First-principles data

At the GGA-PBE level, NbTi3O8 (space group C2/m) (+1.2% uniaxial strain along [100]) (remark: doubtful) shows a density of states N(E) averaged over approximately EF ± 0.4 eV of 0.358 states/eV per atom and a spin polarisation near the Fermi level of 18.47 %.
According to PBE+D3(BJ), In4TeSeS2 (space group P3m1, trigonal) ((0001) plane strained biaxially by +3%, remaining dimensions unchanged) has a nearest-neighbor distance averaged over all atoms of 2.682 Å, a minimum first-shell distance around S of 2.612 Å and a maximum first-shell bond length around sulfur of 2.613 Å.